Calculations on the etch step (*O)(*Si)(*SiH)SiF + HF(g) → (*O)(*SiH)SiF2 + *SiH (HF breaking the Si-Si back bond; O inserted in one of its back bonds) on mono-H-terminated Si(100)-(2×1) (one H bonded to each dimer atom) (cell area 1.18 nm²) with ωB97M-V//r2SCAN+rVV10 with a CCSD(T) cluster correction (remark: not checked against measurements) yield an adsorption energy before reaction (negative if bound) of -0.38 eV and a reaction energy (from the separated reactants to the product) of -1.54 eV. Calculations on the reaction O-H* + VO(OiPr)3 → O-VO(OiPr)2* + iPrOH (first ligand exchange) on hydroxylated α-cristobalite SiO<sub>2</sub>(101) with 4.9 single silanols per nm² (surface supercell of 1.63 nm²) with rev-vdW-DF2//r2SCAN+rVV10 (remark: not checked against measurements) yield an adsorption energy before reaction (negative if bound) of -1.24 eV, a reaction energy (from the separated reactants to the separated products) of -0.53 eV, a reaction energy (from the separated reactants to the separated products, at the best site found) of -0.58 eV, a reaction energy (from the separated reactants to the adsorbed products, before desorption) of -0.61 eV and a desorption energy of the gaseous product of 0.08 eV.